Computed values

## aqueous cleavage of the Ge-Ge bond of Ge(OH)2-Ge on an edge of a ten-atom cage cut from germanium and capped with H, as on a (100) face (a cluster model of germanium) by F⁻, associative attack at 1 molar etchant, with 3 more water molecules included explicitly
LC-ωPBE-D3(BJ)/SMD//B3LYP-D4 results
remark: this method missed its lab check; the change with temperature is unreliable; ωB97M-V's barriers for Ge and SiGe are far above those from measured etch rates
log10 of the Eyring rate per bond in s⁻¹ (80 °C, 1 mol/L of etchant): -9.3

## the reaction CH2CHCH* → CHCHCH* + H* on Ir(100)
rev-vdW-DF2 results
C-H distance in the transition state (breaking bond): 1.47 Å
magnitude of the transition state's imaginary frequency (rigid slab): 697 cm-1
net Bader charge on the adsorbate in the transition state: -0.30 e
zero-point correction to the forward barrier: -0.08 eV

## amorphous ZrF4, reaction Zr* + 4 F* + 4 HI(g) → Zr vacancy + ZrI4(g) + 4 HF(g) at a top Zr atom (originally bonded to 6 F), cell area 1.39 nm²
RPBE//r2SCAN+rVV10 results
remark: r2SCAN+rVV10 missed its lab check on which materials etch; one site of one small amorphous model
overall reaction energy per atom removed: 2.73 eV

## dissociation of adsorbed CH3CH(CH3)O into adsorbed CH3C(CH3)O and H on Si/Ti-terminated C54 TiSi2(131) (a < b < c setting)
optB88-vdW//rev-vdW-DF2 results
remark: not checked against measurements
reaction energy (each species adsorbed separately): 0.48 eV